Calculated properties

Q: What does HISS give for a missing nitrogen atom with 2 added hydrogen atoms near the Si(001)/Si₃N₄ interface (2.1 Å into the a-Si₃N₄ from interface 1) (remark: one site in one model; shallow levels aren't counted; includes a wider rearrangement of the stack; the defect moves or rebonds away from this site)?
A: The stable charge with the Fermi level at the VBM of Si is 3 e and the stable charge with the Fermi level at the CBM of Si is -1 e.

Q: What does rev-vdW-DF2//r2SCAN+rVV10 give for the reaction 1/2 I2(g) → I(surface) on I/Nb(110) with 9.8 I atoms nm⁻² adsorbed on the originally clean surface (0.92 nm^2 surface supercell) (remark: r2SCAN+rVV10 missed its lab check; a rebuilt layer, which a real surface needn't reach)?
A: The mean reaction energy (from zero up to this coverage) is -1.96 eV and the mean reaction energy (from 6.5 per nm² up to this coverage) is -0.56 eV.

Q: What does HSE06 on r2SCAN geometries give for F-43m AlP with [Te_P] = 1.5×10²¹ cm⁻³ (6.25% of P sites) (neutral dopants in a periodic supercell, undoped r2SCAN lattice parameters, without SOC) (remark: not checked against measurements)?
A: The dopant scattering potential for electrons (rms matrix element times cell volume, between states 1.15 Å⁻¹ apart and 0.00 eV from the band edge) is 100 eV Å³.

Q: What does HSE06 on r2SCAN+rVV10 geometries give for wurtzite GaN with Ca on 8.33% of the cation sites and Ti on 8.33% of the cation sites ((0001) film at -2% biaxial strain, one quasi-random Ga40Ca4Ti4N48 cell, lowest unconstrained path found for polarization reversal in 48 formula units)?
A: The calculated band gap (at the transition state) is 2.97 eV.

Task: estimate the G0W0@ωB97X-D3(BJ)//ωB97X-D3(BJ) result for gaseous CuCl2 (name: copper dichloride) (remark: not checked against measurements).
Answer: binding energy of occupied level 7 (counted from the highest, with levels of like energy grouped) 12.5 eV, binding energy of occupied level 8 (counted from the highest, with levels of like energy grouped) 12.6 eV, binding energy of occupied level 9 (counted from the highest, with levels of like energy grouped) 13.1 eV, binding energy of occupied level 10 (counted from the highest, with levels of like energy grouped) 13.9 eV, binding energy of occupied level 11 (counted from the highest, with levels of like energy grouped) 14.4 eV and binding energy of occupied level 12 (counted from the highest, with levels of like energy grouped) 14.5 eV

Q: What does r2SCAN+rVV10 give for the reaction Mn* + Cl* + HCOOH(g) → Mn(HCOO)* + HCl(g) at a top Mn atom (originally bonded to 5 Cl) on MnCl₂ (101̄4) surface (1.58 nm^2 surface supercell) (remark: not checked against measurements)?
A: The reaction energy of the ligand's uptake is 0.12 eV.

Q: What does HSE06 ΔSCF on r2SCAN+rVV10 geometries give for an N atom (bonded to 2 C and Zr, and to Zr of the surface; one of 2 alike) of intact adsorbed Zr(NEtMe)4 on bare monoclinic ZrO2(-111) (coverage 0.75 per nm²) (remark: its lab check passed, but had no case like this)?
A: The core-level N 1s binding energy (from the vacuum level of the adsorbate-free surface, calibrated to one measured line) is 402.57 eV.

Q: What does DFT-HSE06 give for Hf₀.₅Zr₀.₅O₂:La,Y (P21/c monoclinic), La on 6.25% and Y on 6.25% of cation sites, compensating vacancies on 3.12% of O sites (fully relaxed, single Hf₁₄Zr₁₄La₂Y₂O₆₂ SQS)?
A: The mean static permittivity (at fixed strain) is 19.2, the lowest principal static permittivity (at fixed strain) is 16.8, the middle principal static permittivity (at fixed strain) is 19.9 and the highest principal static permittivity (at fixed strain) is 21.0.

Task: estimate the r2SCAN with a full core hole result for an O atom (neighbours Ga at 1.90 Å (which has 4 O), Ga at 1.90 Å (4 O), Zn at 2.00 Å (4 O), Zn at 2.15 Å (4 O)) in a-In–Ga–Zn–O with cation ratio In:Ga:Zn = 2:3:1 (quenched structure 8, no defects, broadening of 1 eV, energy axis shifted so the ZnO peak matches experiment) (remark: such values missed their lab check; a learned potential made the glass).
Answer: onset of the O K-edge absorption (where the cross-section reaches 0.25 Mb) 533.15 eV, centroid of the O K-edge absorption (over 528 to 548 eV) 538.66 eV, peak energy of the O K-edge absorption (1st of 2 peaks) 535.4 eV and peak energy of the O K-edge absorption (2nd of 2 peaks) 540.9 eV

Task: estimate the r2SCAN+rVV10 result for the reaction SiH2Cl2(g) → SiH2Cl* + Cl* (dissociative adsorption; SiH2Cl goes to the In adatom and Cl to the In rest atom) at an adatom and the nearest rest atom (bare In and bare In) on clean InN(0001)-2×2 with In adatoms (1.30 nm² cell).
Answer: Bader charge of the reacting Si atom at the transition state 2.58 e and Bader charge of the reacting Cl atom at the transition state -0.78 e

Task: estimate the r2SCAN molecular dynamics result for the recoil ejection of SiH from the surface of H/Si₀.₅Ge₀.₅(100)-(2×1) at a coverage of 1 H per dimer atom (kick along the outward normal to the group SiH as a whole, which has 2 Si-Ge and 1 Si-Si bonds to the surface and whose Si lies 1.50 Å below the highest atom, 1.22 nm² cell at 0 K) (remark: not checked against measurements; a weaker kick sends it skimming sideways, and might free it in the end).
Answer: threshold recoil energy 8.79 eV and ratio of the threshold recoil energy to the frozen-atom removal energy 1.30

Task: estimate the optB88-vdW//rev-vdW-DF2 result for the N₂H₄* + I* → NH₂NH* + HI* step on the (111) surface of Cu (remark: not checked against measurements).
Answer: reaction energy (each species adsorbed separately) 1.66 eV

Task: estimate the DFT-r2SCAN result for P42/nmc tetragonal ZrO₂ containing 3.12% silicon and 3.12% cerium on the metal sites (fully relaxed, single Zr₃₀SiCeO₆₄ SQS) (remark: not checked against measurements).
Answer: mean optical permittivity 5.09

Q: What does RPBE//rev-vdW-DF2 give for the reaction Sc(Me-amd)Cp2* → Sc(CH3NC(CH3)NCH2)Cp2* + H* on Al/Sc-terminated Al3Sc(111) precovered with 15.3 Al per nm² (2.03 nm² cell, Me-amd: N,N'-dimethylacetamidinate) (remark: the surface itself rearranges; the layer rearranges into a higher form than its reference, and a lower one may exist; only an estimate, as no saddle converged)?
A: The energy of the transition state relative to the gas-phase reactant is 1.79 eV.

Task: estimate the r2SCAN+rVV10 result for the etch step (*Si)2SiCl2 + Cl(g) → (*Si)SiCl3 + *Si• (Cl• breaking the Si-Si back bond; once the site has reacted with 1 Cl2) on Si(111), with one Cl on each top Si atom (1.15 nm² cell) (remark: an adsorbed atom starts beneath the surface; includes the strain of a crowded layer; without the halogen atom's spin-orbit coupling).
Answer: zero-point correction to the transition-state energy (relative to the separated reactants) -0.01 eV

Task: estimate the rev-vdW-DF2 result for an ordered monolayer of the carboxylic acid C13H26O2 (R-COOH → RCOO* + H*, R = dodecyl, H* on a surface anion) on unfunctionalized AlN(101̄0) (grafting density 4.32 molecules/nm², 2 per simulation cell) (remark: not checked against measurements).
Answer: reaction energy per molecule (from the uncoated surface and the gas, negative if favourable) -4.87 eV and reaction energy per area (from the uncoated surface and the gas, negative if favourable) -21.1 eV/nm²

Q: What does DFT-r2SCAN give for F-43m BAs with [Mg_B] = 2.3×10²¹ cm⁻³ (6.25% of B sites) (neutral dopants in a periodic supercell, undoped r2SCAN lattice parameters, without SOC) (remark: the same calculation in HSE06 missed its lab check; the mass is rough, as the band is strongly mixed)?
A: The optical effective mass of the holes is 0.434 m_e and the unscreened plasma energy is 2.69 eV.

Task: estimate the binary-encounter-Bethe (BEB) theory on G0W0 levels//ωB97X-D3(BJ) result for gaseous MoO2(NH2)(iPr-amd) (name: amido(N,N'-diisopropylacetamidinato)dioxomolybdenum) (remark: not checked against measurements).
Answer: total electron-impact ionization cross section at 70 eV 37.6 Å², total electron-impact ionization cross section at 100 eV 37.0 Å², total electron-impact ionization cross section at 200 eV 29.9 Å², total electron-impact ionization cross section at 500 eV 17.8 Å² and total electron-impact ionization cross section at 1000 eV 10.8 Å²

Task: estimate the LAK on r2SCAN geometries result for an O atom (neighbours Ga at 1.82 Å (which has 4 O), Ga at 1.88 Å (5 O), In at 2.10 Å (5 O); 3.81 Å from the defect) at an O vacancy holding one H (charge -1; as H on metal; the missing O was bonded to 2 In, 1 Ga and 1 Zn; nearest metals Zn at 1.8 Å, Ga at 2.0 Å, In at 2.2 Å, In at 2.6 Å and In at 3.3 Å) in amorphous In-Ga-Zn oxide (In:Ga:Zn = 3:2:1) (remark: such values missed their lab check; a learned potential made the glass; it may ionize in a larger cell; metals trap two of the electrons, and in HSE06 such forms are almost never as stable as charge +1; includes a lasting rearrangement of the glass).
Answer: quadrupole coupling C_Q of ¹⁷O 5.11 MHz and field-gradient asymmetry η 0.28

Q: What does r2SCAN+rVV10 on rev-vdW-DF2 geometries give for an ordered monolayer of the phosphonic acid C18H39O3P (R-PO(OH)2 → RPO3* + H2, R = octadecyl) on bare (111)-oriented rhodium surface (grafting density 3.22 molecules/nm², 1 per simulation cell) (remark: this kind of calculation missed its lab check; such changes were mostly too negative)?
A: The change in work function on coating is -0.66 eV.

Q: What does HISS give for an O vacancy near the interface of nitrided SiO2 on 4H-SiC(11-20) (2.6 Å into the amorphous SiO2 from interface 1, at a site bonded to 2 Si, Fermi level at the VBM of 4H-SiC, against O2 molecules) (remark: one site in one model; not checked against measurements)?
A: The formation energy (charge 0) is 5.62 eV.

Q: What does r2SCAN+rVV10 give for the etch step *TiF + *O + HF(g) + HF(g) → *TiF-F + *O-H + HF(g) (HF splitting its H-F bond over TiF and O, with a second HF as the proton's relay) on fluorinated anatase TiO2(001), with 4.7 terminal F per nm² (1.28 nm² cell) (remark: not checked against measurements; a higher saddle may lie on the way; the saddle covers only a later part of the step; the saddle covers only part of the step)?
A: The reverse barrier (from an intermediate) is 0.85 eV.

Q: What does PBEsol with a finer k-mesh on r2SCAN+rVV10 geometries give for a polar Pca2_1 Hf₀.₅Zr₀.₅O₂(001) slab between the Ta faces of two TaN(111) electrodes shorted together (8 cation planes thick, ordered alloy, rock-salt TaN strained to fit the film, abrupt single-domain model, polarization counted from cubic fluorite, with 1/2 O added for each outermost cation at its top interface, at the top electrode) (remark: the same calculation in r2SCAN+rVV10 missed its lab check; an electrode reconstructed; includes any change in the interface's bonding)?
A: The change in the electron barrier on polarization switching (pointing away from the electrode minus toward it) is -0.39 eV.

Q: What does PBEsol on HSE06 geometries give for the V_{O}-Mg_{Ti} complex in tetragonal SrTiO₃ (#140) (charge +1, spin 1/2, on the O site with 4 Sr and 2 Ti at a mean 2.49 Å, about C1 symmetry, nucleus: Sr with 12 O at 2.63 to 2.93 Å, 2.89 Å from the atom with the most spin) (remark: this charge is never the stable one; some of the distortion may be the host's own; the sign means little, as η is near 1)?
A: The quadrupole coupling eQVzz/h of ⁸⁷Sr is 18.2 MHz.

Q: What does LAK on r2SCAN geometries give for an O atom (bonded to 3 Ga at 1.84 to 1.95 Å) (the higher in coupling of 2 such) in amorphous In-Ga oxide (In:Ga = 1:5) (defect-free, quenched sample 7) (remark: such values missed their lab check; a learned potential made the glass)?
A: The quadrupole coupling C_Q of ¹⁷O is 5.04 MHz.

Q: What does DFT-r2SCAN give for an O atom (bonded to 1 In, 2 Ga and 1 Zn; 3.92 Å from the defect) at an O vacancy with one H 4.3 Å away (charge -1; as H on metal; the missing O was bonded to 2 In and 2 Zn; the metals nearest to the vacant site are In at 1.7 Å, Zn at 1.9 Å, Zn at 2.0 Å, Zn at 2.6 Å and Zn at 3.3 Å) in a-In–Ga–Zn–O with cation ratio In:Ga:Zn = 1:1:2 (remark: not checked against measurements; a learned potential made the glass; it may ionize in a larger cell; metals trap two of the electrons, and in HSE06 such forms are almost never as stable as charge +1; includes a lasting rearrangement of the glass; without the cell's charged background, about 0.2 eV higher per unit of positive charge; with the core hole its sign may differ)?
A: The initial-state O 1s binding-energy shift (relative to its element's mean in the defect-free film) is 0.59 eV and the initial-state O 1s binding-energy shift (relative to the same atom without the defect) is 0.06 eV.

Q: What does RPBE give for interfacial diffusion of Ta at the Rh(111)/α-Al₂O₃(0001) coincidence interface with Al termination (3:1 heterointerface supercell, azimuthal angle 30°, misfit strain of -2.2% and -2.2% accommodated in Al₂O₃) (remark: the same calculation in r2SCAN missed its lab check; an idealized interface; the cell's two interfaces act on each other across the thin layer)?
A: The energy of the substitutional Ta above the most stable state of Ta there is 0.00 eV.

Task: estimate the rev-vdW-DF2 result for SiHCl₂ on Si-terminated NiSi₂(111) with 1.7 preadsorbed PF₃ per nm² (cell cross-section 1.15 nm^2) (remark: an adsorbed state may be short-lived).
Answer: shortest bond from adsorbate Si to surface Si 2.34 Å, Cl-Si bond length within the adsorbate 2.08 Å and Si-H bond length within the adsorbate 1.49 Å

Q: What does optB88-vdW//rev-vdW-DF2 give for the reaction Ru(PhEt)(chd)* → Ru(cyclo[CH2CHCHCHCHCH])(PhEt)* + H* on Ru(10-15) precovered with 1.2 PhEt per nm² (1.69 nm² cell, PhEt: ethylbenzene, chd: 1,3-cyclohexadiene) (remark: the same calculation in rev-vdW-DF2 missed its lab check on clean surfaces' barriers)?
A: The energy of the transition state relative to the gas-phase reactant is -4.73 eV and the energy of the transition state less that on the clean surface, both relative to the gas is 0.33 eV.

Task: estimate the r2SCAN+rVV10 result for a surface Mo atom (bonded to H and 10 Mo, and to C of the adsorbate; level with the adsorbate-free surface's top heavy atom) beside intact adsorbed CH2 on bare (110)-oriented molybdenum surface (surface coverage 0.89 nm⁻²).
Answer: bond length Mo-H 2.03 Å, shortest bond length Mo-Mo 2.68 Å, longest bond length Mo-Mo 3.22 Å and bond length Mo-C (to the adsorbate) 2.18 Å

Q: What does DFT-r2SCAN give for an O atom (bonded to 1 Ga and 2 Zn; 2.82 Å from the defect) at an O vacancy holding one H (charge -1; as H on metal; the missing O was bonded to 3 In; nearest metals In at 1.7 Å, In at 1.7 Å, In at 2.2 Å, Zn at 3.1 Å and Zn at 3.3 Å) in amorphous InGaZnO4 of low density (4.75 g/cm³) (remark: such values missed their lab check; a learned potential made the glass; it may ionize in a larger cell; metals trap two of the electrons, and in HSE06 such forms are almost never as stable as charge +1)?
A: The quadrupole coupling C_Q of ¹⁷O is 5.47 MHz and the field-gradient asymmetry η is 0.72.

Task: estimate the HSE06 on r2SCAN geometries result for one impact of a neutral 15 eV Ar atom on ML WS₂ (incident along the normal, aimed at a point 0.1 Å from the highest W atom, on a line that passes 1.77 Å from S at the top and 1.80 Å from S at the top, slab at 0 K, at the moment of the greatest force on the projectile) (remark: not checked against measurements; one trajectory, not a mean).
Answer: potential energy (relative to the slab at rest and the projectile far away) 9.25 eV